formula  symmetry  method  magnetic moment [μB per atom]
KBe$_2$VF$_8$  #148  r²SCAN+U  0.2